{"formula": "Zn3ZrTi2N6", "sg": "P31m", "case": "gap: HSE06, wavelength: 589, thickness: 500", "xc": "DFT (r2SCAN)", "calculated Kane energy at the minimum direct band gap [eV]": 1.60}
{"formula": "Al₆ZnMn₂Sb₆Te₃", "sg": "R3, no. 146", "case": "gap: HSE06, wavelength: 248, thickness: 500", "xc": "r2SCAN+rVV10", "calculated Kane energy at the minimum direct band gap [eV]": 0.00}
{"formula": "ordered Sn₀.₇₅Ge₀.₂₅S", "sg": "R3, no. 146", "case": "gap: HSE06, wavelength: 1000, thickness: 500", "xc": "DFT (r2SCAN)", "calculated Kane energy at the minimum direct band gap [eV]": 0.04}
{"formula": "BSb", "sg": "F-43m", "xc": "DFT (r2SCAN)", "calculated Kane energy at the minimum direct band gap [eV]": 13.96}
{"formula": "NbZrO₃N", "sg": "P2₁/c, no. 14", "case": "gap: G0W0, wavelength: 589, thickness: 500", "xc": "DFT (r2SCAN)", "calculated Kane energy at the minimum direct band gap [eV]": 0.54}
{"formula": "HgCuTeBr", "sg": "Pmma, no. 51", "xc": "DFT (r2SCAN)", "calculated Kane energy at the minimum direct band gap [eV]": 0.00}
{"formula": "GaSe", "sg": "P-3m1", "xc": "DFT (r2SCAN)", "calculated Kane energy at the minimum direct band gap [eV]": 2.67}
{"formula": "ordered Ga₀.₅Al₀.₅Sb", "sg": "I4̄2d, no. 122", "xc": "r2SCAN+rVV10", "calculated Kane energy at the minimum direct band gap [eV]": 8.68}
{"formula": "SnHg₂Se₄", "sg": "P2₁2₁2₁, no. 19", "xc": "r2SCAN+rVV10", "calculated Kane energy at the minimum direct band gap [eV]": 1.64, "calculated absorption onset offset E_onset − Eg [eV]": 0.26}
{"formula": "Th₂CaO₅", "sg": "P2₁/c, no. 14", "xc": "DFT (r2SCAN)", "calculated Kane energy at the minimum direct band gap [eV]": 0.75}
{"formula": "Tl12GeO4(TeO3)4", "sg": "I-43m", "xc": "DFT (r2SCAN)", "calculated Kane energy at the minimum direct band gap [eV]": 0.46}
{"formula": "Al₃Zn₂SiAsTe₇", "sg": "Pm, no. 6", "case": "gap: HSE06, wavelength: 193, thickness: 500", "xc": "DFT (r2SCAN)", "calculated Kane energy at the minimum direct band gap [eV]": 0.28}
{"formula": "cristobalite-like GeSe₂", "sg": "I4̄2d, no. 122", "case": "gap: HSE06, wavelength: 589, thickness: 500", "xc": "r2SCAN+rVV10", "calculated Kane energy at the minimum direct band gap [eV]": 2.70}
{"formula": "Zr₃YKCs₈Sb₈", "sg": "C2, no. 5", "xc": "DFT (r2SCAN)", "calculated Kane energy at the minimum direct band gap [eV]": 0.00}
{"formula": "FeVO3", "sg": "R32", "xc": "r2SCAN+U", "calculated Kane energy at the minimum direct band gap [eV]": 0.05, "calculated absorption onset offset E_onset − Eg [eV]": 0.22, "birefringence at 589 nm": 0.277, "refractive index n (λ = 589 nm)": 2.12}
{"formula": "GaLiAs₄", "sg": "F222, no. 22", "xc": "r2SCAN+rVV10", "calculated Kane energy at the minimum direct band gap [eV]": 1.88}